DFT results

AgCu7O4 in C2/m, +1.5% biaxial strain in the (001) plane by PBEsol => volume per atom 13.2 Å³/atom